Computed values

| crystal | case | functional | remark | energy relative to rutile [meV per formula unit] |
|---|---|---|---|---|
| α-PbO2-structured TiO2 with 1 La_Ti and 1 Ta_Ti substitutions in 16 formula units | lowest arrangement found, stress-free | r2SCAN+rVV10 | this method missed its lab check; the rutile cell is partly reconstructed; the rutile cell can't hold a distortion that may lower it; the α-PbO2-type cell is partly reconstructed; these methods wrongly put other TiO2 phases below rutile; the α-PbO2-type cell's phonons weren't tested | -73.3 |